DFT results

compound & system & method & remark & E$_{seg}$,min (from a bulk Cu substitutional site, negative if bound) [eV] \\
\hline
Li at the Σ3 (111)[1-10] symmetric tilt grain boundary in fcc Cu & one solute atom per 0.66 nm² & r²SCAN & this method missed its lab check & -0.01 \\